{"compound": "SbAs3Se6", "space_group": "P21/m", "method": "r2SCAN+rVV10", "stiffness matrix element C44 [GPa]": 4.8, "stiffness matrix element C55 [GPa]": 10.1, "stiffness matrix element C66 [GPa]": 28.7, "stiffness matrix element C15 [GPa]": 6.1, "stiffness matrix element C25 [GPa]": 4.7, "stiffness matrix element C35 [GPa]": -4.7}